Formula & Symmetry & System & Method & Result \\
\hline
triclinic Ag2Br2I2Zn & P1 & - & LDA & electron effective mass m* 0.20 m0 \\
K2NiF4-type Ba2O4Zr & - & +1% [001] uniaxial strain & OFR2 & theoretical energy band gap 3.20 eV \\